Calculated properties

hydroxyl-terminated bixbyite In2O3(111) with 3.4 bridging OH groups per square nanometer, C atom (in C5HF6O2; bonded to 3 F and C; C-F 1.32 to 1.35 Å, C-C 1.55 Å) of reacted hexafluoroacetylacetone (enol) (split into C5HF6O2 (on In) and H (on O)), at a coverage of 0.56/nm² by r2SCAN+rVV10 (remark: other products may be lower) → height z (z = 0 at the top heavy atom of the adsorbate-free surface) 2.1 Å